DFT results

compound	system	functional	remark	result
(CH3)3CNH2* → CH3C(CH2)(CH3)NH2* + H* on Ir(111) precovered with 11.6 F/nm²	surface cell area 1.03 nm²	harmonic transition-state theory on RPBE//rev-vdW-DF2	any barrier to entering the layer is left out; may be too fast, as any rise to the separated fragments isn't counted	log10 of the reactive uptake coefficient at 300 °C, excluding site blocking by the layer 0.0
reaction Ru(C6H6)(chd)* → Ru(cyclo[CCHCHCHCHCH])(chd)* + H* on Ru(0001) precovered with 3.8 CO per nm²	1.59 nm² cell, chd: 1,3-cyclohexadiene	harmonic transition-state theory on RPBE//rev-vdW-DF2	any barrier to entering the layer is left out	log10 of the reactive uptake coefficient at 300 °C, excluding site blocking by the layer -11.4
reaction Ti(CH3)2Cp2* → Ti(cyclo[CCHCHCHCH])(CH3)2(Cp)* + H* on Al-terminated Al3Ti(110) precovered with 2.7 CH3CH(CH2)CH3 per nm²	surface cell area 1.87 nm²	harmonic transition-state theory on optB88-vdW//rev-vdW-DF2	the same calculation in rev-vdW-DF2 missed its lab check on clean surfaces' barriers; the barrier may be too high, as the path starts above the reactants' lowest state; may be too fast, as any rise to the separated fragments isn't counted	log10 of the reactive uptake coefficient at 300 °C, excluding site blocking by the layer -10.1
MoCl5* → MoCl4* + Cl* on Mo(110) precovered with 10.7 Si/nm²	surface cell area 1.12 nm²	harmonic transition-state theory on optB88-vdW//rev-vdW-DF2	the same calculation in rev-vdW-DF2 missed its lab check on clean surfaces' barriers; no saddle, as the path falls straight to the products; may be too fast, as any rise to the separated fragments isn't counted	reactive sticking coefficient at 300 °C (log10) 0.0
SiI3N(C(CH3)(NCH3))(CH3)_ad → Me-amd_ad + SiI3_ad at the Si-terminated (011) surface of MnP-structured RhSi (b < a < c)	Me-amd: N,N'-dimethylacetamidinate	harmonic transition-state theory on RPBE//rev-vdW-DF2	only an estimate, as no saddle converged; a reactant or product has no intact minimum; further bonds break past the saddle	reactive sticking coefficient at 300 °C (log10) -17.5
surface reaction MoOCl4_ad → MoOCl3_ad + Cl_ad on Si-terminated MoSi2(112) (tetragonal phase) in the presence of 19.4 coadsorbed Mo per nm²	surface cell area 1.24 nm²	harmonic transition-state theory on r2SCAN+rVV10//rev-vdW-DF2	the same calculation in rev-vdW-DF2 missed its lab check on clean surfaces' barriers; the saddle has no imaginary mode on a rigid slab; an earlier saddle may be higher; may be too fast, as any rise to the separated fragments isn't counted	reactive sticking coefficient at 300 °C (log10) 0.0
reaction Ni(CH2CHCH2)(Cp)* → Ni(cyclo[CCHCHCHCH])(CH2CHCH2)* + H* on Al/Ni-terminated NiAl(110) precovered with 3.2 I per nm²	surface cell area 0.94 nm²	harmonic transition-state theory on RPBE//rev-vdW-DF2	-	log10 of the reactive uptake coefficient at 300 °C, excluding site blocking by the layer -19.2
reaction Ti(N(CH3)2)4* → Ti(N(CH3)2)3* + N(CH3)2* on Si-terminated C54-TiSi2(111) precovered with 17.6 Ti per nm²	surface cell area 1.82 nm²	harmonic transition-state theory on r2SCAN+rVV10//rev-vdW-DF2	the same calculation in rev-vdW-DF2 missed its lab check on clean surfaces' barriers; the barrier may be too high, as the path starts above the reactants' lowest state; the program warned about an electronic state; may be too fast, as any rise to the separated fragments isn't counted	reactive sticking coefficient at 300 °C (log10) 0.0
reaction NiCp2* → Ni(cyclo[CCHCHCHCH])(Cp)* + H* on Ni/Si-terminated NiSi(111) precovered with 1.9 (Cp) per nm²	surface cell area 1.54 nm²	harmonic transition-state theory on RPBE//rev-vdW-DF2	any barrier to entering the layer is left out; may be too fast, as any rise to the separated fragments isn't counted	log10 of the reactive uptake coefficient at 300 °C, excluding site blocking by the layer -13.8
C2H2* dissociation to CHC* + H* on CH3C/Rh(111) with 4.0 CH3C species/nm²	surface cell area 1.01 nm²	harmonic transition-state theory on RPBE//rev-vdW-DF2	any barrier to entering the layer is left out	log10 of the reactive uptake coefficient at 300 °C, excluding site blocking by the layer 0.0
reaction Ru(acac)3* → Ru(acac)2* + acac* on Al-terminated RuAl(100) precovered with 1.2 acac per nm²	1.61 nm² cell, acac: acetylacetonate	harmonic transition-state theory on optB88-vdW//rev-vdW-DF2	the same calculation in rev-vdW-DF2 missed its lab check on clean surfaces' barriers; the path may rise further; any barrier to entering the layer is left out; only an estimate, as no saddle converged; may be too fast, as any rise to the separated fragments isn't counted	log10 of the reactive uptake coefficient at 300 °C, excluding site blocking by the layer 0.0
reaction CO* → C* + O* on Al-terminated θ-CuAl2(001) precovered with 10.9 O per nm²	surface cell area 1.46 nm²	harmonic transition-state theory on rev-vdW-DF2	this method missed its lab check on clean surfaces' barriers; the layer has a lower arrangement that the search missed; the saddle has no imaginary mode on a rigid slab; the surface itself rearranges; the layer rearranges into a higher form than its reference, and a lower one may exist; may include a further rebuilding of the surface; any barrier to entering the layer is left out; the saddle is mainly another motion than the bond's breaking	log10 of the reactive uptake coefficient at 300 °C, excluding site blocking by the layer 0.0